Calculated properties

Calculations on Au$_{4}$HfMg$_{3}$ [P4/mmm] with DFT (PBEsol) yield a K$_{0}$ of 100 GPa.
Calculations on Mg2MoN3 [C2/c] with SevenNet-l3i5 (machine-learned potential) yield a K$_{0}$ of 120 GPa.
Calculations on W3Co2Cu3 [P-62m] with MACE-MPA-0 (machine-learned potential) yield a K$_{0}$ of 218 GPa.
Calculations on Fe$_{4}$Pd [C2/m] with SevenNet-l3i5 (machine-learned potential) yield a K$_{0}$ of 184 GPa.
Calculations on Al$_{7}$As$_{4}$PSb$_{2}$ [R3m] with PET-MAD-S 1.6 (machine-learned potential) yield a K$_{0}$ of 63 GPa.
Calculations on CInNbTa [P$\bar{3}$m1] with SevenNet-l3i5 (machine-learned potential) yield a K$_{0}$ of 163 GPa.
With GFN1-xTB (tight binding), we obtain for As$_{4}$Ga$_{5}$N [Imm2] a K$_{0}$ of 61 GPa.
With DFT (PBEsol), we obtain for Ba$_{2}$CaO$_{3}$ [P$\bar{3}$m1] a K$_{0}$ of 85 GPa.
Calculations on Al$_{3}$Co$_{4}$Nb$_{2}$ [P$\bar{3}$m1] with r2SCAN meta-GGA yield a K$_{0}$ of 176 GPa.
With PET-OMat-S (machine-learned potential), we obtain for Al3B3N3P2As [P1] a K$_{0}$ of 136 GPa.
Calculations on Y2Ni2O7 [Fd-3m] with r2SCAN meta-GGA yield a K$_{0}$ of 208 GPa.
Calculations on Ag$_{2}$AuCu$_{5}$ [Immm] with MACE-MPA-0 (machine-learned potential) yield a K$_{0}$ of 118 GPa.